First-principles data

At the HSE06 on r2SCAN+rVV10 geometries level, wurtzite AlN with Gd on 41.7% of the cation sites (stress-free, one quasi-random Al28Gd20N48 cell) (remark: this method missed its lab check; 4f levels left out) shows a calculated energy gap (counting any defect levels) of 3.33 eV.
According to HSE06 on r2SCAN+rVV10 geometries, antipolar orthorhombic (Pbca) HfO2 with In on 6.25% of the cation sites and Nb on 6.25% of the cation sites (stress-free, one quasi-random Hf28In2Nb2O64 cell) (remark: not checked against measurements) has a calculated energy gap (counting any defect levels) of 4.73 eV.
According to r2SCAN+rVV10, a bilayer of α-In2Se3-type In2S3 (fourfold side down) on α-In2Se3-type In2S3 (fourfold side up) in AcBbA BaAcB stacking (stacking listed bottom to top, anions in uppercase) (remark: not checked against measurements; a layer's own planes slip at some shifts, so it may keep its form only by symmetry) has a calculated energy gap of 1.41 eV.
At the HSE06 on r2SCAN+rVV10 geometries level, gallium-doped Hf0.5Zr0.5O2 in the polar Pca2_1 phase, Ga on 12.5% of cation sites with compensating V_O on 3.12% of O sites ((111) film, equibiaxial strain 0%, one SQS realization, cell contents Hf14Zr14Ga4O62) (remark: not checked against measurements) shows a calculated energy gap (counting any defect levels) of 5.42 eV.
According to HSE06 on r2SCAN+rVV10 geometries, Y-doped, O-deficient tetragonal Hf0.5Zr0.5O2 (P42/nmc) with Y on 12.5% of cation sites and compensating vacancies on 3.12% of O sites (film constrained in plane to the (111) net of the polar phase, biaxially strained by 0%, own lowest-energy orientation, alloy modeled by one Hf14Zr14Y4O62 SQS) (remark: not checked against measurements; the tetragonal cell is distorted, and is tetragonal only on average) has a calculated energy gap (counting any defect levels) of 5.45 eV.
According to PBEsol, calcium-doped ZnO, rocksalt phase, doping level 33.3% of cation sites (0 GPa, Zn32Ca16O48 quasirandom supercell, single configuration) (remark: the same calculation in HSE06 missed its lab check) has a calculated energy gap (counting any defect levels) of 1.79 eV.
At the HSE06 on r2SCAN+rVV10 geometries level, Ce-alloyed polar Pca2₁ HfO2 with Ce on 9.38% of cation sites (0 GPa, Hf29Ce3O64 quasirandom supercell, single configuration) (remark: not checked against measurements) shows a calculated energy gap (counting any defect levels) of 3.96 eV.
According to HSE06 on r2SCAN+rVV10 geometries, ZB GaN:Mg (Mg on 12.5% of cation sites, compensating V_N on 4.17% of N sites) (0 GPa, Ga42Mg6N46 quasirandom supercell, single configuration) (remark: this method missed its lab check) has a calculated energy gap (counting any defect levels) of 1.72 eV.
According to HSE06, monoclinic (P21/c) HfO2 with Sn on 3.12% of the cation sites and uncompensated vacancies on 3.12% of the O sites (stress-free, one quasi-random Hf31SnO62 cell) (remark: not checked against measurements) has a calculated energy gap (counting any defect levels) of 2.63 eV.
According to r2SCAN+rVV10, the 90° head-to-tail DW on (101) in o-ZrO2 (Pca2_1) (a twin that exchanges a and c, by the operation (c,b,a)) (remark: not checked against measurements) has a calculated energy gap (of a single domain, on the supercell's k-mesh) of 4.40 eV, a calculated energy gap (with the walls, on the supercell's k-mesh) of 4.28 eV, a valence band maximum relative to that of a single domain of 0.02 eV, a CBM relative to the single-domain CBM of -0.10 eV and a size of the potential step across the wall of 0.17 eV.
At the r2SCAN+rVV10 level, perovskite-type GdScO3 ((001) film, 0% biaxial epitaxial strain, Pnma) (remark: not checked against measurements; functionals give different space groups; 4f levels left out) shows a calculated energy gap of 5.05 eV.
At the HSE06 on r2SCAN+rVV10 geometries level, the WSe2(1L)/In2S3(1L) stack (polar In2S3, α-In2Se3 prototype) (WSe2 (2×2) rotated 30° on the four-coordinate face of the polar monolayer (√3×√3), the latter strained to match and polarized toward the interface) (remark: not checked against measurements) shows a calculated energy gap of 1.75 eV.